Q: What does r2SCAN give for an extra O atom in amorphous Ta4N5 (mean over cells, without zero-point energy) (remark: not checked against measurements; a most stable site has a host atom moved to another place, and a lower one may have been missed; a lower path may have been missed; for H in metallic glasses such barriers are mostly above the measured ones; a learned potential made the glass)?
A: The activation energy for diffusion is 3.35 eV.

Q: What does LC-ωPBE-D3(BJ)/SMD//B3LYP-D4 with no outer waters give for the aqueous conversion of [Ce(C2H3O2)(OH)(H2O)5]⁺ (distorted dodecahedral, doublet, ligand bound by 2 carboxyl O) to [Ce(C2H3O2)(OH)(H2O)4]⁺ (pentagonal bipyramidal, doublet, ligand bound by 2 carboxyl O) (balanced by liquid water; ligand, in any protonation state: acetate) (remark: not checked against measurements)?
A: The standard free energy change ΔG° at 25 °C is -4.8 kJ/mol.

Task: estimate the rev-vdW-DF2 result for the band of the antisymmetric deformation of GeH3 bonded to Si (one mode per cell) at the reacting site after the step Ge2H6(g) → GeH3* + GeH3* (at neighbouring atoms of two dimers in one row (bare Si and bare Ge)) on otherwise H-covered Si(001)-2×1 (2.4 nm² cell) (remark: the product may have lower forms).
Answer: harmonic vibrational frequency 852 cm-1

Q: What does scalar-relativistic r2SCAN give for the gallium–cadmium neutral-atom pair in isolation (lowest electronic state found)?
A: The energy of the next electron configuration found above the lowest at 1.5 Å separation is 0.10 eV, the energy of the next electron configuration found above the lowest at 1.6 Å separation is 0.34 eV, the energy of the next electron configuration found above the lowest at 1.8 Å separation is 0.77 eV, the energy of the next electron configuration found above the lowest at 2.4 Å separation is 0.77 eV and the energy of the next electron configuration found above the lowest at 2.6 Å separation is 0.54 eV.

Q: What does r2SCAN give for Cu self-diffusion along the coincidence interface of Cu(111) with Al-terminated wurtzite AlN(0001) (matched at 13:9 surface cells, rotated by 13.9°, AlN strained by -2.2% and -2.2%) (remark: this method missed its lab check; an idealized interface)?
A: The Cu vacancy migration energy along [-101] is 0.75 eV, the Cu vacancy migration energy along [1-21] is 0.75 eV, the Em(Cu_i) along [-101], self-interstitial is 0.48 eV and the Em(Cu_i) along [1-21], self-interstitial is 0.48 eV.

Q: What does r2SCAN give for F on O's site next to a vacancy of Al in θ-Al2O3 (C2/m) (in its lowest form at each charge) (remark: the supercell may bias an open shell's anisotropy; not checked against measurements)?
A: The strain derivative of the defect formation energy, dE_f/dε, for biaxial tension in the (001) plane, q = -1, EF at the VBM is 189 meV/% and the dE_f/dε (uniaxial stress ∥ [100], tensile ε > 0, q = -1, EF = E_VBM) is 7 meV/%.

Task: estimate the B2GP-PLYP-D3(BJ)//ωB97X-D3(BJ) result for the gas-phase dissociative electron attachment e⁻ + CoMe(CO)2 → Co(CO)2⁻ + CH3 (remark: not checked against measurements; a ground state's spin is unsure).
Answer: thermochemical threshold at 0 K 1.39 eV

Q: What does PBEsol on HSE06 geometries give for substitutional cobalt on the zinc site in zincite (zinc oxide) (charge +1, spin 2, about Cs symmetry, nucleus: Zn with 4 O at 1.96 to 2.02 Å, 3.24 Å from the atom with the most spin) (remark: not a gapped ground state in this method)?
A: The CQ(⁶⁷Zn) is 10.9 MHz and the integrated spin magnetization in the atom's Voronoi volume is 0.011 electrons.

Q: What does HSE06 on r2SCAN geometries give for an O atom (neighbours Ga at 1.82 Å (which has 4 O), Zn at 1.92 Å (4 O), Zn at 1.99 Å (4 O); 2.47 Å from the defect) at interstitial H (charge -1; as H on metal; nearest metals Zn at 1.7 Å, In at 2.0 Å, Ga at 2.4 Å, Zn at 3.0 Å and Ga at 3.1 Å) in amorphous InGaZnO4 (cooled at 3 K/ps) (remark: such values missed their lab check; a learned potential made the glass; usually not the lowest form at this charge)?
A: The oxygen-17 quadrupolar coupling C_Q is 4.90 MHz and the ηQ is 0.38.

Q: What does r2SCAN give for a pair made of substitutional aluminum on the zirconium site and an oxygen vacancy in HZO (HfZrO4) (#7) (polar orthorhombic phase, Hf and Zr in alternate (001) planes, charge -1, on the O site with 2 Hf at 2.12 to 2.24 Å and 2 Zr at 2.15 to 2.26 Å, atom: O with 1 Al at 1.94 Å, 2 Hf at 2.05 to 2.24 Å and 1 Zr at 2.59 Å, 1.9 Å from the defect) (remark: the vacancy's electrons may be shared out unevenly)?
A: The ground-state partial charge on oxygen from Bader analysis is -1.44 e and the change in O Bader charge relative to the perfect crystal is -0.10 e.

Q: What does DD-PBE0 give for hydrogen interstitial (H_i) in a-In-Ga-Zn-O with In:Ga:Zn = 3:1:1 (mean over sites) (remark: a learned potential made the glass; not checked against measurements; in r2SCAN it would probably ionise first at some sites)?
A: The lowest Em for one H jump from metal to metal, charge -1 is 0.76 eV.

Q: What does r2SCAN ΔSCF on r2SCAN+rVV10 geometries give for a surface Hf atom (bonded to 6 O, and to Cl of the adsorbate; 3.2 Å below the adsorbate-free surface's top heavy atom) beside intact adsorbed MoOCl4 on amorphous HfO2 with 6.7 OH per nm² (coverage 0.84 per nm²) (remark: its lab check passed, but had no case like this; one small patch, and a learned potential made the glass; its calibration, in a metal, may not carry over; at best metastable, as a reacted form is lower; a bond of the surface opens; less sure for a transition metal in a compound)?
A: The Hf 4f7/2 binding energy (referenced to the vacuum level of the adsorbate-free surface, calibrated to one measured line) is 21.11 eV.

Task: estimate the r2SCAN+rVV10 result for a surface N atom (bonded to H and Si, and to Ge of the adsorbate; accepting an H bond from N; 0.1 Å below the adsorbate-free surface's top heavy atom) beside intact adsorbed GeCl4 on β-Si3N4(0001) with 6.0 NH2 and 6.0 NH per nm² (coverage 0.67 per nm²) (remark: a bond of the surface opens).
Answer: N–H bond length 1.02 angstrom, N–Si bond length 1.74 angstrom, d(N–Ge_ads) 1.85 angstrom and acceptor···H separation in the H bond accepted from N–H 1.77 angstrom

Task: estimate the harmonic transition-state theory on optB88-vdW//rev-vdW-DF2 result for the reaction CH3C(O)CHCCH* → CH3CCHCCH* + O* on Mo(321) (remark: the same calculation in rev-vdW-DF2 missed its lab check on barriers).
Answer: lg(k_fwd/s⁻¹) at 200 °C 9.4, lg(k_fwd/s⁻¹) at 300 °C 10.0, lg(k_fwd/s⁻¹) at 400 °C 10.4 and log₁₀(k_−1/s⁻¹), reverse step, per site with θ = 1 for each reacting adsorbate, T = 300 °C -3.1

Task: estimate the r2SCAN result for an O atom (bonded to 4 In; 3.87 Å from the defect) at interstitial H (charge -1; as a hydroxyl; nearest metals In at 2.9 Å, In at 2.9 Å, In at 2.9 Å, In at 3.0 Å and In at 3.0 Å) in amorphous In2O3 (a-In2O3) (remark: not checked against measurements; a learned potential made the glass; it may ionize in a larger cell; metals trap two of the electrons, and in HSE06 such forms are almost never as stable as charge +1; includes a lasting rearrangement of the glass; without the cell's charged background, about 0.2 eV higher per unit of positive charge; with the core hole its sign may differ).
Answer: initial-state ΔBE(O 1s) vs. the O mean in the defect-free film 0.38 eV and defect-induced initial-state shift in the O 1s binding energy of the same atom 0.02 eV

Task: estimate the rev-vdW-DF2 result for the reaction N2* → 2 N* on Al-terminated θ-CuAl2(001) (remark: this method missed its lab check).
Answer: ETS − E(gas-phase reactant) 0.25 eV

Task: estimate the HSE06 on r2SCAN+rVV10 geometries result for antipolar Pbca-Hf0.5Zr0.5O2 with 6.25% of the host cations replaced by gadolinium and 1.56% of the oxygen sites left vacant to compensate (clamped to the polar phase's (111) plane at -1% biaxial strain, in its own lowest orientation, one quasi-random Hf15Zr15Gd2O63 cell) (remark: not checked against measurements).
Answer: energy difference from the polar Pca2_1 film, E − E_film(Pca2_1) -6.0 meV per formula unit

Task: estimate the HSE06 result for oxygen vacancy near the interface of germanium (001) with GeO2 (0.8 Å into the Ge from interface 2, at a site bonded to 2 Ge) (remark: one site in one model; one charge is only metastable; not converged with the cell's size; this method missed its lab check).
Answer: E(-1/-2) − EV, with EV of amorphous GeO2 4.12 eV and CTL (-1/-2) depth below the a-GeO2 CBM 1.06 eV

Task: estimate the HSE06 on r2SCAN+rVV10 geometries result for a two-dimensional CuInP2S6 monolayer of the CuInP2S6 type (at -4% biaxial strain, uniform polarization reversal at fixed lattice) (remark: not checked against measurements; not at this method's own saddle).
Answer: switching barrier 70.26 meV per 10-atom cell

Q: What does rev-vdW-DF2 give for Ni(cyclo[CCHCHCHCH])(NO) adsorbed on Ni/Si-terminated NiSi(111) (remark: some starts fell apart, so it may be short-lived)?
A: The closest Ni(ads)–Si(surf) contact is 2.32 angstrom, the closest C(ads)–Si(surf) contact is 1.89 angstrom, the closest N(ads)–Si(surf) contact is 1.82 angstrom, the closest O(ads)–Si(surf) contact is 1.76 angstrom, the length of the longest Ni-C bond within the adsorbed species is 2.18 angstrom and the longest C-C bond length in the adsorbate is 1.46 angstrom.

Task: estimate the PBEsol result for Au at the coincidence interface of Cu(111) with Ru(0001) (one solute atom per 0.72 nm², matched at 13:12 surface cells, rotated by 16.1°, Ru strained by -2.7% and -2.7%) (remark: not checked against measurements; an idealized interface, with no sites tried inside the Ru).
Answer: E_seg,min (from a bulk Cu substitutional site, negative if bound) -0.02 eV

Task: estimate the HSE06 result for substitutional defect Zn_Sn in an unsupported 1T-SnS2 sheet one monolayer thick (remark: such sites, shapes and spins missed their lab check).
Answer: total spin magnetisation (q = 0) 0.0 Bohr magnetons, nearest-neighbour Zn–S distance in charge state 0 2.33 angstrom, Bader partial charge on the Zn atom, cell charge 0 0.98 e, total spin magnetisation (q = -1) 1 Bohr magnetons, nearest-neighbour Zn–S distance in charge state -1 2.48 angstrom and Bader partial charge on the Zn atom, cell charge -1 1.01 e

Task: estimate the optB88-vdW on rev-vdW-DF2 geometries result for an ordered monolayer of the carboxylic acid C5H10O2 (R-COOH → RCOO* + ½ H2, R = butyl) on bare Cu(100) (5.26 molecules per nm², 2 per cell) (remark: not checked against measurements).
Answer: monolayer formation energy per molecule from the uncoated substrate and the vapor (negative values favorable) -1.46 eV

Task: estimate the PBEsol (partly with r2SCAN force constants) + T-matrix and Boltzmann transport result for substitutional iridium in cubic diamond (carbon) (charge +1, no free-carrier scattering, 1e20 defects/cm³) (remark: the same calculation in r2SCAN missed its lab check on dopants that give free carriers; from a small supercell, whose images affect the defect strongly).
Answer: mean phonon-defect scattering rate τ⁻¹ at 4 THz from the force-constant perturbation VK alone 0.13 ns⁻¹, mean phonon-defect scattering rate τ⁻¹ at 6 THz from the force-constant perturbation VK alone 0.71 ns⁻¹, mean phonon-defect scattering rate τ⁻¹ at 8 THz from the force-constant perturbation VK alone 2.5 ns⁻¹, mean phonon-defect scattering rate τ⁻¹ at 12 THz from the force-constant perturbation VK alone 28 ns⁻¹, mean phonon-defect scattering rate τ⁻¹ at 16 THz from the force-constant perturbation VK alone 160 ns⁻¹ and mean phonon-defect scattering rate τ⁻¹ at 24 THz from the force-constant perturbation VK alone 86 ns⁻¹

Q: What does ωB97M-V//ωB97X-D3(BJ) give for the gas-phase ion-pair formation e⁻ + Hf(CH2tBu)Cl3 → HfCl3⁻ + CH2tBu⁺ (rearranged) + e⁻ (remark: not checked against measurements)?
A: The thermochemical threshold at 0 K is 8.34 eV.

Task: estimate the G0W0 from r2SCAN + r2SCAN relaxation energies result for Si on O's site in hexagonal La2O3 (P-3m1) (on the 2d site with 4 La + 3 O neighbours at a mean 2.60 Å) (remark: r2SCAN misplaces the host's 4f levels; the host's gap may be too narrow; not converged with the cell's size; not checked against measurements).
Answer: (-2/0) level relative to the valence band maximum 4.14 eV

Q: What does optB88-vdW//rev-vdW-DF2 give for the reaction SiCl2I2* → SiCl2I* + I* on Si-terminated ZrSi2(021) (axes c < a < b) (remark: not checked against measurements)?
A: The reaction energy with each species adsorbed separately is -1.75 eV.

Q: What does harmonic transition-state theory on r2SCAN+rVV10//rev-vdW-DF2 give for the reaction Hf(N(CH3)2)(NH2)* → Hf(N(CH3)2)* + NH2* on Hf/N-terminated HfN(100) (remark: the same calculation in rev-vdW-DF2 missed its lab check on barriers; the program warned about an electronic state)?
A: The lg(k_fwd/s⁻¹) at 200 °C is -2.9, the lg(k_fwd/s⁻¹) at 300 °C is -0.2, the lg(k_fwd/s⁻¹) at 400 °C is 1.8 and the log₁₀(k_−1/s⁻¹), reverse step, per site with θ = 1 for each reacting adsorbate, T = 300 °C is 11.7.

Task: estimate the CCSD(T)//ωB97X-D3(BJ) result for the In(OH) + Cl⁺ + 2e⁻ channel in the electron ionization of gas-phase InCl(OH) (remark: not checked against measurements).
Answer: thermochemical threshold at 0 K 14.80 eV

Task: estimate the RPBE//rev-vdW-DF2 result for H loss from cyclo[CH(O)CHCHCHCH]* to the surface, giving cyclo[CCHCH(O)CHCH]* + H*, on W(110) (remark: not checked against measurements).
Answer: reaction energy with each species adsorbed separately -0.17 eV

Q: What does HSE06 on r2SCAN geometries give for an O atom (bonded to 2 Ga and 1 Zn; 2.42 Å from the defect) at interstitial H (charge -1; as H on metal; nearest metals Ga at 1.6 Å, Ga at 1.9 Å, Ga at 2.6 Å, Zn at 2.7 Å and Zn at 3.2 Å) in amorphous oxide of Ga and Zn in the atomic ratio 2:1 (remark: such values missed their lab check; a learned potential made the glass; usually not the lowest form at this charge; the sign means little, as η is near 1)?
A: The oxygen-17 quadrupolar coupling C_Q is 3.87 MHz.

Q: What does transition-state theory on rev-vdW-DF2//r2SCAN+rVV10 give for the reaction [C5H4N]* + Ru(PhEt)(Et-chd) → [C5H4N]Ru(PhEt)* + Et-chd (Ru(PhEt)(Et-chd) = (1-ethyl-1,4-cyclohexadiene)(ethylbenzene)ruthenium) at a full inhibitor layer of pyridine (bound by pyridine → C5H4N* + ½ H2; 4.5 per nm²), less one molecule per cell, on clean TiN (100) facet (1.78 nm² cell, gas at 10 Pa) (remark: not checked against measurements; from a constrained structure, not a true saddle; its electronic state is in doubt; the final products' energy is unknown; with estimated vibrations)?
A: The log10 of the net turnover frequency in s⁻¹ at 150 °C, neglecting competing reactions is -59.1, the log10 of the net turnover frequency in s⁻¹ at 250 °C, neglecting competing reactions is -48.0 and the log10 of the net turnover frequency in s⁻¹ at 350 °C, neglecting competing reactions is -40.5.